Computed values

adsorption of CF2 on fluorinated wurtzite ZnO(0001) carrying 5.6 bridging F per square nanometre, coverage 0.92 per nm², intact / r²SCAN+rVV10 (remark: the slab has an unscreened polarization field; a bond of the surface opens) / shortest F(adsorbate)-Zn(surface) bond length: 2.11 Å / shortest C(adsorbate)-Zn(surface) bond length: 1.95 Å / shortest C(adsorbate)-O(surface) bond length: 1.35 Å / largest change in C-F bond length on adsorption: 0.145 Å